Simulation summary

Compound; Symmetry; Case; Method; Remark; Net spin on the atom (in its Voronoi cell) [electrons]
diamond cubic Si; Fd-3m; Pt on Si's site, charge -1, spin 1/2, about C1 symmetry, nucleus: Si with 4 Si at 2.35 to 2.38 Å, 3.76 Å from the atom with the most spin; r²SCAN on HSE06 geometries; "not the lowest state that a search found; the ground state is unsure"; 0.027
alpha-quartz SiO2; P3221; C on Si's site, charge +1, spin 1/2, about C1 symmetry, nucleus: C with 3 O at 1.27 to 1.28 Å, part of the defect, 2.48 Å from the atom with the most spin; r²SCAN on HSE06 geometries; -; -0.001